First-principles data

CdI₂, Al_{Cd} in a sheet, +2.25% in-plane biaxial strain, 25% Al doping by GGA-PBE (remark: doubtful) => net spin moment of the cell 0.078 μB, largest spin moment on one atom 0.021 μB